| Crystal | Case | Method | Remark | E_elec(products) − E_elec(reactants) [eV] | Gibbs reaction energy at 200 °C, all gases at 1 bar each [eV] | Gibbs reaction energy at 300 °C, all gases at 1 bar each [eV] | Gibbs reaction energy at 400 °C, all gases at 1 bar each [eV] |
|---|---|---|---|---|---|---|---|
| the reaction Rh(EtCp)(chd)(g) → Rh(s) + chd(g) + 7/6 C6H6(g) + H2(g) | chd: 1,3-cyclohexadiene | optB88-vdW//rev-vdW-DF2 | this method missed its lab check, putting depositions too far uphill | 0.11 | -1.59 | -1.89 | -2.18 |